Computed values

Task: estimate the r²SCAN+rVV10 result for rubidium sodium lithium selenide (Rb2NaLiSe2) (space group Ibam, no. 72).
Answer: calculated band gap E_g 2.75 eV

Task: estimate the r²SCAN result for CuMnSbS4 (space group Imma).
Answer: Sb 5p electron count per atom (filled states) 2.4, S 3p electron count per atom (filled states) 4.7 and normalized first moment of the occupied S 3p projected density of states about E_F -3.73 eV